We ran DD-PBE0 on a neutral Zn vacancy defect (Vac(Zn)) (site 5 of 5) in MgZn5S4Se2 [P3m1] (36-atom cell) (remark: doubtful: the moment doesn't fit the electron count, so bands are partly filled on this k-mesh) and found that its theoretical widest band gap in the vicinity of the Fermi level is 2.256 eV, its theoretical gap between the highest occupied and lowest unoccupied levels is 0.000 eV, its total magnetic moment per cell is 1 Bohr magnetons and its largest local spin magnetic moment μ_spin is 0.347 Bohr magnetons. When the (010) surface of NbW3Mo6 [P21/m] (8.9 Å film) is calculated with r²SCAN, the electron work function is 4.65 eV. When a neutral Ba vacancy defect (Vac(Ba)) in BaSrZn2 [R3m] (28-atom cell) is calculated with r²SCAN, the DOS near E_F (about ±0.4 eV) is 0.880 states/eV per atom. When Pt5PdTe12 [C2/m] is calculated with rev-vdW-DF2, the theoretical electronic band gap is 0.00 eV. We ran GGA-PBEsol on a neutral Fe-on-Ni antisite (Fe(Ni)) in MnFe2Ni [I4/mmm] (36-atom cell) (remark: doubtful) and found that its average outward movement of the atoms coordinating the defect site is -0.009 Å and its largest host-atom relaxation distance is 0.013 Å. We ran r²SCAN+rVV10 on neutral interstitial O (O(i)) in Ti4NiAgAl6 [Imm2] (24-atom cell) and found that its DOS near E_F (about ±0.4 eV) is 0.541 states/eV per atom. We ran r²SCAN on the (11-20) facet of NiPtO3 [R-3] (10.3 Å film) (remark: not the ground state; doubtful: the run may have ended in a false, metastable or unconverged electronic or spin state) and found that its largest local spin magnetic moment μ_spin is 1.617 Bohr magnetons. We ran BEEF-vdW on Hf3Co [Pm-3n] and found that its DOS near E_F (about ±0.4 eV) is 1.378 states/eV per atom. We ran r²SCAN on HfZr5Ru4 [P4/mmm] and found that its E_f is -0.57 eV atom⁻¹. We ran HSE06+D3 on a free-standing 2D crystal of HfPt3Se8 [C2/m] (2 layers) and found that its mean nearest-neighbour distance is 2.512 Å, its vertical distance between the top and bottom atoms is 9.326 Å and its avg. interlayer spacing is 5.826 Å. We ran OFR2 on SrIr2Si2 [P4/nmm] and found that its DOS near E_F (about ±0.2 eV) is 0.445 states/eV per atom. When a neutral Pb-on-Ca antisite (Pb(Ca)) (site 1 of 2) in Ca2ZrPbO6 [R3] (40-atom cell, from the pure elements) is calculated with GGA-PBEsol, the formation enthalpy is 4.46 eV. We ran GGA-PBEsol on the (110) facet of Ca2LaNi [P4mm] (7.5 Å film) and found that its electron work function is 2.91 eV. We ran GGA-PBEsol on Hg8S6TeSe [Cm] and found that its mean atomic volume is 26.8 Å³/atom. When a neutral Al vacancy defect (Vac(Al)) (next to 8 Al, 2 Mo and 2 W) in TiWMoAl9 [Fmm2] (36-atom cell) is calculated with HSE, the DOS near E_F (about ±0.4 eV) is 0.175 states/eV per atom. When Ru2Ir3Zn [P4/mmm] is calculated with vdW-DF, the DOS near E_F (about ±0.2 eV) is 0.737 states/eV per atom. When the (110) facet of Ti3CuZn2 [P4/mmm] (7.8 Å film) is calculated with r²SCAN+D3(BJ), the DOS near E_F (about ±0.2 eV) is 1.199 states/eV per atom. When a N-on-O substitution (N(O)) (2-fold site) in GdSeO3Cl [Pnma] (1 in 12) is calculated with r²SCANh, the theoretical widest band gap in the vicinity of the Fermi level is 2.788 eV, the theoretical gap between the highest occupied and lowest unoccupied levels is 2.434 eV, the total magnetic moment per cell is 29 Bohr magnetons and the largest local spin magnetic moment μ_spin is 6.949 Bohr magnetons. We ran HSE on the (10-10) facet of Y3PtAl3Si2 [P-62m] (11.8 Å film) (remark: doubtful) and found that its DOS near E_F (about ±0.2 eV) is 0.216 states/eV per atom. We ran r²SCAN+SOC on PdZrMoSe6 [Cm] and found that its DOS near E_F (about ±0.4 eV) is 0.262 states/eV per atom. We ran HSE on the (100) facet of Cu2InSn [Pmmn] (4.1 Å film) (remark: doubtful: it includes the strain energy of another functional's geometry) and found that its surface energy σ is 0.85 J/m². We ran r²SCAN+rVV10 on Au substituting for Pt in PtZn3 [Pmmn] (1 in 8) and found that its substitutional energy is 1.01 eV. We ran HSE on the (101) facet of Ag2In [I4_1/amd] (8.2 Å film) (remark: doubtful: it includes the strain energy of another functional's geometry) and found that its surface energy σ is 0.81 J/m². We ran GGA-PBEsol on a neutral Ge-on-Cd antisite in Na2CdGeO4 [I-4] (40-atom cell, from the pure elements) and found that its formation enthalpy is 0.58 eV.